Computed values

With rVV10, we obtain for ZnPb2I6 [C2/m] a directionally averaged hole effective mass (harmonic mean) of 1.204 m₀, a VRH shear modulus G of 5.36 GPa, a Hill Young's modulus E_H of 14.43 GPa and a VRH Poisson's ratio of 0.347.
Calculations on SrMgCu2Si2 [P-3m1] with GGA-PBEsol yield an E_form of -0.32 eV/atom.